Simulation summary

According to MACE-MPA-0 (machine-learned potential), neutral Cu at an interstitial site (Cuᵢ) in CaMgZn₄As₄ (P1̄) (30-atom cell, from the pure elements) has a defect formation energy of 0.8 eV.
According to DFT (PBEsol), the (100) surface of LaPd2Ge2 (I4/mmm) (8.7 Å film) has a density of states within about 0.2 eV of the Fermi level of 0.628 states/eV per atom.
According to DFT (PBE), the (100) surface plane of ordered TiSi₀.₅Sn₀.₅ (Pmn2₁) (3.8 Å film) has a mean distance to the nearest neighbour of 2.626 Å, a distance between the film's outermost nuclei of 3.277 Å and a shortest distance between two atoms of 2.580 Å.
According to HSE06@PBE, the (001) surface plane of alpha-cristobalite silicon dioxide (10.3 Å film) has an electron affinity of 3.6 eV. Measurements on SiO2 (amorphous) find an electron affinity of 0.9 eV (298 K).